Sr3SbBr3 (Pm-3m) by r2SCAN+rVV10 → ΔE<sub>f</sub> -2.0 eV/atom
Hf<sub>4</sub>BN<sub>2</sub> (Cmcm) by r2SCAN, from the optical spectrum → Drude plasma energy ħω_p 3.20 eV
ScInSe3 (Cmc21) by r2SCAN+rVV10 → phononic thermal conductivity κ<sub>ph</sub> parallel to the crystallographic a axis at 300 K from the BTE at the r2SCAN level 6.19 W/(m·K), lattice thermal conductivity along the b axis at 300 K (BTE, r2SCAN) 0.94 W/(m·K), lattice thermal conductivity κ<sub>L</sub> in the c direction at 300 K from the phonon BTE with the r2SCAN functional 4.66 W/(m·K), cutoff MFP giving half of the total lattice thermal conductivity at 300 K by the BTE with the r2SCAN meta-GGA 61.5 nm, directionally averaged lattice thermal conductivity κ<sub>l</sub> at 300 K for a monoisotopic composition (Peierls–Boltzmann equation, r2SCAN) 3.98 W/(m·K), four-phonon contribution to the total scattering rate of heat-carrying phonons at 300 K (BTE, r2SCAN) 11.1 %
Rb<sub>6</sub>Si<sub>10</sub>O<sub>23</sub> (Amm2) by r2SCANh → magnetic moment 0.0 μ_B/atom
Mn<sub>6</sub>Co<sub>6</sub>Ga<sub>3</sub>Ge (R3m) by r2SCAN → mean atomic volume 12 Å³/atom
Tl2Pt2O7 (Fd-3m) by r2SCAN → mean atomic volume 12 Å³/atom
Cs<sub>2</sub>Mg<sub>3</sub>SnP<sub>4</sub> (3 1 -1) surface (Cm) by r2SCAN → γ<sub>surf</sub> 0.4 J/m²
Mg2Ru3O8 (C2/m) by r2SCAN → mean atomic volume 11 Å³/atom
ZnGaPS (Pmn21), temperature: 300 by r2SCAN → lattice thermal conductivity κ<sub>L</sub> in the c direction at 300 K from the phonon BTE with the r2SCAN functional 31.52 W/(m·K), lattice thermal conductivity enhancement on isotopic purification at 300 K (r2SCAN) 3.86 %
Nb<sub>2</sub>MnFe<sub>3</sub> (P6<sub>3</sub>/mmc) by r2SCAN → maximum local moment m<sub>max</sub> 2.79 μB, μ_0M_s 0.30 T, magnitude of the spin polarisation of the Fermi-level density of states 5 %, FM stabilisation energy against the most favourable competing order -48 meV per magnetic atom
antiperovskite Sc<sub>3</sub>SnC by the Boltzmann equation for a metal (r2SCAN, scaled by Ziman's formula, with PBEsol's spin-orbit correction) → phonon contribution to the resistivity at 77 K from Ziman's formula with the r2SCAN functional and any spin-orbit coupling (SOC) correction 2.27 μΩ-cm
Hf<sub>3</sub>GeC (Cmcm) by a learned potential, harmonic, on a structure that the potential relaxed and DFT didn't → MLIP-predicted lowest ω<sub>opt</sub>(Γ) (< 0 if imaginary) 92 cm-1, highest Γ-point phonon frequency without LO-TO splitting (machine-learning potential) 639 cm-1, lowest cell-doubling zone-boundary phonon frequency (MLIP, imaginary modes shown as negative) 54 cm-1, imaginary soft-mode frequency from an ML potential (most negative value, 0 if none) 0 cm-1, highest phonon frequency from a machine-learned interatomic potential 639 cm-1, average phonon frequency from a machine-learning interatomic potential 229 cm-1
Hf<sub>3</sub>AlC<sub>2</sub> MAX phase, gap: HSE06, wavelength: 365, period: 100, width: 30, height: 150 by an index that was given by hand (remark: with an index that was given by hand) → polarization extinction ratio (PER) of the wire grid at 365 nm 30.3 dB, film n at 365 nm 3.14, 365 nm k value of the film 1.97
LiBiSi2O6 (C2/c) by r2SCAN with independent particles and HSE06's gap, at 589 nm → refractive-index anisotropy Δn at 589 nm (when below the direct energy gap) 0.085, real part of the refractive index at 589 nm (provided the direct gap exceeds the photon energy) 1.86
SrHfO3 (Pnma) by r2SCAN → density ρ 7.64 g/cc, energy relative to competing phases -49 meV atom⁻¹, cohesive energy of the solid 6.99 eV/atom [lab value: density 7.6 g/cm³ (orthorhombic perovskite)]
FeAl<sub>3</sub>Si<sub>2</sub> (0 0 1) surface (I4cm), spin-paired calculation by r2SCAN → γ<sub>surf</sub> 1.4 J/m²